{"compound": "Ba₈BiP₄", "space_group": "C2/m, no. 12", "method": "r2SCAN+rVV10", "shortest Ba–P bond length [Å]": 3.08, "shortest Ba–Bi bond length [Å]": 3.55}
{"compound": "HgH", "space_group": "Fddd, no. 70", "method": "r2SCAN+rVV10", "shortest H–H distance [Å]": 0.75, "shortest Hg–Hg distance [Å]": 3.23}